Computed values

When the clean TiN(100) surface with an adsorbed Ru_4 cluster (adsorbed without reacting with the surface) is calculated with PBEsol (remark: the same calculation in r2SCAN+rVV10 missed its lab check), the energy of the heaped or upright form less the flat-lying form is 0.70 eV.

We ran rev-vdW-DF2 on a 4-atom Rh cluster on monolayer MoS2 (unreacted with the surface) (remark: the same calculation in r2SCAN+rVV10 missed its lab check) and found that its energy of the heaped or upright form less the flat-lying form is -0.23 eV.

We ran r2SCAN+rVV10 on a 6-atom Al cluster on α-cristobalite SiO2(101) at 4.9 F nm⁻² (adsorbed without reacting with the surface) (remark: this method missed its lab check; rests on an intact structure that is metastable against reacting with the surface; the flat form isn't level) and found that its energy of the heaped or upright form less the flat-lying form is -0.97 eV.